Calculated properties

| Compound | Symmetry | Case | Theory | Remark | Result |
|---|---|---|---|---|---|
| Hf₂NbIr₉ | P-3m1, #164 | - | SevenNet-0 (machine-learned potential) | - | heat of formation -0.74 eV per atom |
| Mg2Cd2ZnTe5 | Cm | As substituting for Te (site 1 of 5), 1 in 15 | LDA | doubtful: it includes the strain energy of another functional's geometry | substitution energy 1.66 eV |
| VHfTaO₆ | P4₂nm, #102 | - | r2SCAN | - | largest single-site spin moment (m_max) 1.641 Bohr magnetons |
| W4Se3Te5 | P3m1 | I substituting for Te (site 3 of 5), 1 in 15 | optB88-vdW | - | calculated widest band gap in the vicinity of the Fermi level 0.374 eV; calculated energy gap between occupied and unoccupied states 0.000 eV |